{"formula": "the reaction Ru(acac)(CO)2* → Ru(CO)2* + acac* on Ru(0001)", "case": "acac: acetylacetonate", "xc": "optB88-vdW//rev-vdW-DF2", "remark": "the same calculation in rev-vdW-DF2 missed its lab check", "transition-state energy relative to the adsorbed reactant [eV]": 0.93}
{"formula": "dissociation of adsorbed CH3CH2C(O)CHCHCHCH into adsorbed CH3CH2C(O)CHCHCCH and H on Mo(110)", "xc": "r²SCAN+rVV10//rev-vdW-DF2", "remark": "the same calculation in rev-vdW-DF2 missed its lab check", "transition-state energy relative to the adsorbed reactant [eV]": 0.38}